DFT results

r²SCAN+D3(BJ) run on TaMoS4 [C2/m], sheet, 2 layers finished: near-Fermi-level density of states (DOS, window half-width ≈ 0.2 eV) = 0.400 states/eV per atom
PBE run on IrPtSi2 [P2_1/m] finished: near-Fermi-level density of states (DOS, window half-width ≈ 0.2 eV) = 0.130 states/eV per atom
LDA run on tetragonal tin monoxide finished: near-Fermi-level density of states (DOS, window half-width ≈ 0.2 eV) = 0.067 states/eV per atom
rev-vdW-DF2 run on TiPtSe2Te2 [Cm], 2D slab, 2L finished: near-Fermi-level density of states (DOS, window half-width ≈ 0.2 eV) = 0.203 states/eV per atom
PBEsol run on TiVO4 (010) [Cmmm], 13.2 Å thick film finished: near-Fermi-level density of states (DOS, window half-width ≈ 0.2 eV) = 0.382 states/eV per atom, spin polarization near the Fermi level = 99.94 %, max. atomic spin moment ms = 1.058 μB
r2SCAN run on ZrPtSi2 [Pmc21], (010) surface, 20.8 Å film finished: near-Fermi-level density of states (DOS, window half-width ≈ 0.2 eV) = 0.552 states/eV per atom
r2SCAN run on CaBi2 [Cmcm], (001) surface, 4.5 Å film (remark: doubtful) finished: near-Fermi-level density of states (DOS, window half-width ≈ 0.2 eV) = 0.848 states/eV per atom
r2SCAN run on 4H-NbSe2 [P-6m2], sheet, 2 layers finished: near-Fermi-level density of states (DOS, window half-width ≈ 0.2 eV) = 0.889 states/eV per atom
LDA run on ordered W0.5Mo0.5N [Pnnm] finished: near-Fermi-level density of states (DOS, window half-width ≈ 0.2 eV) = 0.414 states/eV per atom
PBEsol run on gamma′-trinickel aluminide (111) [Pm-3m], 6.1 Å thick film finished: near-Fermi-level density of states (DOS, window half-width ≈ 0.2 eV) = 1.033 states/eV per atom, spin polarization near the Fermi level = -43.05 %, max. atomic spin moment ms = 0.312 μB
r2SCAN run on TiSe (titanium monoselenide) [Pnma], (001) surface plane, 6.3 Å thick film finished: near-Fermi-level density of states (DOS, window half-width ≈ 0.2 eV) = 0.793 states/eV per atom
r2SCAN run on ordered W0.5Mo0.5GeSi (110) [P4mm], 9.3 Å thick film finished: near-Fermi-level density of states (DOS, window half-width ≈ 0.2 eV) = 0.558 states/eV per atom
LDA run on NiCu2, slab cut parallel to the (010) plane, ~11 Å thick, outermost Cu replaced by Ag finished: near-Fermi-level density of states (DOS, window half-width ≈ 0.2 eV) = 0.730 states/eV per atom, spin polarization near the Fermi level = -11.01 %
PBE run on bcc iron (110), 5.9 Å thick film finished: near-Fermi-level density of states (DOS, window half-width ≈ 0.2 eV) = 1.003 states/eV per atom, spin polarization near the Fermi level = -40.86 %, max. atomic spin moment ms = 2.672 μB
r2SCAN run on ordered TiSi0.5Ge0.5 [C2/m] finished: near-Fermi-level density of states (DOS, window half-width ≈ 0.2 eV) = 0.511 states/eV per atom, average Fermi velocity = 3.591 10⁵ m/s
PBEsol run on Cu2HfP2 (0001) [P-3m1], 12.1 Å thick film finished: near-Fermi-level density of states (DOS, window half-width ≈ 0.2 eV) = 0.171 states/eV per atom